Relaxed structures from a DFT study of Hf on Ga's site next to Mg on Ga's site in Ga2O3 (C2/m); on the Ga site with 6 O at a mean 2.00 Å and the Ga site with 6 O at a mean 2.00 Å

They can include metastable forms, forms that only their symmetry keeps from distorting, and reference structures, such as a clean host or a free molecule. Many lattices were held, and may come from another functional. Learned potentials proposed many of the starting structures, and made any amorphous part.

A supercell with the defect (66 Ga, 1 Hf, 1 Mg and 102 O atoms, charge +1, net moment 1 μB), relaxed in HSE06:
170
Lattice="-3.3507 -4.5598 -11.2842 -1.3888 -12.1593 5.641 -10.8679 6.0797 -5.6454" pbc="T T T"
Ga -13.514 1.512 -15.261
O -13.043 -4.564 -13.496
O -13.059 -1.518 -13.497
O -13.036 1.526 -13.493
Ga -10.163 -3.043 -12.953
Ga -10.202 0 -12.963
O -9.182 -4.566 -12.654
O -9.166 -1.506 -12.69
Ga -13.397 -6.08 -12.341
Ga -13.38 -3.041 -12.344
Ga -13.386 0.005 -12.335
Ga -7.301 -1.62 -12.207
O -11.508 -6.085 -11.653
O -11.503 -3.034 -11.657
O -5.384 -4.562 -11.64
O -11.516 -0.009 -11.646
O -13.573 -7.602 -10.935
O -7.433 -6.087 -10.936
O -13.564 -4.558 -10.933
O -7.443 -3.078 -10.885
O -13.563 -1.522 -10.932
Ga -11.71 -10.649 -10.254
Ga -11.69 -7.596 -10.256
Ga -11.692 -4.548 -10.251
Ga -5.542 -6.088 -10.235
Ga -5.532 -3.061 -10.213
Ga -11.683 -1.514 -10.237
Ga -11.674 1.523 -10.235
O -9.774 -7.594 -9.889
O -3.637 -6.084 -9.908
O -9.789 -4.541 -9.927
O -9.773 -1.518 -9.925
O -9.753 1.52 -9.93
Ga -8.788 -9.135 -9.694
Ga -8.799 -6.051 -9.695
Ga -8.801 -3.034 -9.604
Ga -8.774 -0.006 -9.629
O -12.042 -12.175 -9.1
O -12.056 -9.12 -9.119
O -5.894 -7.602 -9.069
O -12.045 -6.07 -9.104
O -5.886 -4.575 -9.071
O -12.026 -3.035 -9.081
O -5.871 -1.532 -9.084
O -12.018 0.006 -9.08
O -12.009 3.043 -9.077
O -8.376 -12.248 -7.953
O -8.298 -9.131 -7.938
O -8.334 -5.991 -7.906
O -8.326 0.01 -7.853
O -8.33 -3.01 -7.841
Ga -5.425 -10.639 -7.281
Ga -11.656 -9.169 -7.342
Ga -5.357 -7.597 -7.314
Ga -11.653 -6.048 -7.328
Ga -5.435 -4.558 -7.298
Ga -11.57 -3.032 -7.307
Ga -5.438 -1.519 -7.306
Ga -11.561 0.004 -7.307
Ga -11.566 3.041 -7.301
O -10.62 -10.646 -7.077
O -10.69 -7.605 -7.056
O -4.435 -12.164 -7.022
O -4.418 -9.129 -7.02
O -4.422 -6.061 -7.014
O -10.594 -4.568 -7.023
O -4.45 -3.039 -7.013
O -10.579 -1.518 -7.015
O -10.578 1.523 -7.016
O -10.579 4.562 -7.023
Hf -8.683 -7.613 -6.742
Ga -8.683 -4.488 -6.671
Ga -2.547 -3.041 -6.681
Ga -8.669 -1.49 -6.686
Ga -8.67 1.523 -6.692
Mg -8.694 -10.652 -6.6
O -6.779 -13.679 -6.03
O -6.737 -10.651 -5.975
O -12.923 -9.12 -5.994
O -6.706 -7.582 -6.012
O -12.93 -6.065 -5.994
O -6.784 -4.562 -6.008
O -6.776 -1.518 -6.006
O -6.783 1.517 -6.003
O -8.825 -12.249 -5.275
O -8.838 -6.029 -5.257
O -2.694 -4.557 -5.282
O -8.835 -3.028 -5.276
O -2.707 -1.517 -5.274
O -8.833 0.001 -5.281
O -8.842 3.033 -5.284
O -8.823 -9.071 -5.219
Ga -6.929 -12.164 -4.604
Ga -6.907 -9.156 -4.567
Ga -13.078 -7.594 -4.589
Ga -6.908 -6.055 -4.571
Ga -6.934 -3.029 -4.594
Ga -6.94 0 -4.595
Ga -6.971 3.025 -4.602
O -5.016 -15.206 -4.273
O -5.017 -12.172 -4.263
O -5.009 -9.129 -4.257
O -11.156 -7.584 -4.291
O -5.01 -6.075 -4.268
O -11.179 -4.539 -4.267
O -5.028 -3.042 -4.272
O -11.16 -1.515 -4.268
O -5.031 -0.001 -4.258
O -11.166 1.514 -4.263
Ga -4.029 -13.687 -3.974
Ga -4.027 -10.655 -3.983
Ga -10.189 -9.111 -3.953
Ga -4.029 -7.603 -3.993
Ga -10.195 -6.055 -3.963
Ga -4.027 -4.554 -3.991
Ga -10.173 -3.032 -3.977
Ga -4.047 -1.521 -3.984
Ga -10.167 0.002 -3.979
Ga -10.173 3.033 -3.983
O -7.255 -7.595 -3.458
O -7.288 -10.656 -3.423
O -7.269 -4.548 -3.434
O -7.281 -1.519 -3.44
O -7.289 1.513 -3.435
O -3.574 -13.682 -2.198
O -3.573 -10.653 -2.205
O -9.712 -9.112 -2.195
O -3.566 -7.604 -2.222
O -9.706 -6.077 -2.206
O -3.564 -4.559 -2.221
O -9.703 -3.041 -2.212
O -3.57 -1.533 -2.215
O -3.596 1.505 -2.18
Ga -6.831 -7.596 -1.68
Ga -6.818 -4.558 -1.661
Ga -6.824 -1.523 -1.67
Ga -6.826 -10.639 -1.65
O -5.842 -12.16 -1.363
O -5.837 -9.113 -1.373
O -5.83 -6.083 -1.376
O -11.96 -4.564 -1.385
O -5.83 -3.04 -1.361
Ga -3.916 -9.128 -1.076
Ga -3.905 -6.08 -1.088
Ga -10.051 -4.555 -1.053
Ga -3.912 -3.049 -1.065
Ga -3.916 -0.033 -1.055
Ga -3.944 -12.165 -1.037
Ga -10.062 -7.595 -1.047
O -2.039 -9.117 -0.359
O -8.163 -7.602 -0.375
O -2.032 -6.081 -0.359
O -8.16 -4.56 -0.372
O -2.034 -3.043 -0.356
O -4.079 -7.597 0.321
O -10.228 -6.088 0.349
O -4.083 -4.568 0.336
O -4.105 -10.626 0.372
Ga -2.19 -7.593 1.044
Ga -2.224 -10.627 1.055
Ga -2.206 -4.569 1.057
O -6.442 -6.089 1.349
O -6.444 -9.147 1.36
Ga -5.487 -7.621 1.472
Ga -5.429 -10.648 1.684
O -2.551 -12.15 2.212
O -2.584 -9.094 2.217
O -2.567 -6.095 2.224
Ga -2.088 -12.159 3.984
Ga -2.067 -9.123 3.981
